Computed values

- hydrogen solute at the Σ3[1-10](111) symmetrical tilt grain boundary in body-centered cubic tantalum, A = 0.76 nm² per solute: PBEsol (remark: only its sign in r2SCAN was checked against measurements) solute-induced change in the work of separation per solute atom in the Rice-Wang model, lowest-energy site on either fracture surface (negative = embrittling) -0.38 eV